DFT results

According to r²SCAN, an O atom (bonded to 1 In and 3 Ga; 2.81 Å from the defect) at an O vacancy holding one H (charge +1; as H on metal; the missing O was bonded to 1 In, 1 Ga and 1 Zn; nearest metals Ga at 2.0 Å, In at 2.3 Å, Zn at 2.5 Å, Ga at 2.8 Å and Ga at 3.2 Å) in InGaZnO₄ (amorphous) (remark: such values missed their lab check; a learned potential made the glass) has a nuclear quadrupole coupling constant C_Q of ¹⁷O of 2.89 MHz and an EFG tensor asymmetry of 0.49. According to r²SCAN, an O atom (of a hydroxyl; neighbours Ga at 1.93 Å (which has 5 O), In at 2.08 Å (6 O); H at 0.979 Å; 0.98 Å from the defect) at interstitial H (charge -1; as a hydroxyl; nearest metals Ga at 2.4 Å, In at 2.7 Å, In at 2.9 Å, Zn at 2.9 Å and In at 3.1 Å) in non-crystalline In–Ga–Zn oxide with [In]:[Ga]:[Zn] = 2:1:1 (remark: such values missed their lab check; a learned potential made the glass; the structure isn't a minimum in HSE06; it may ionize in a larger cell; metals trap two of the electrons, and in HSE06 such forms are almost never as stable as charge +1; includes a lasting rearrangement of the glass; the sign means little, as η is near 1) has a nuclear quadrupole coupling constant C_Q of ¹⁷O of 6.57 MHz and an EFG tensor asymmetry of 0.92.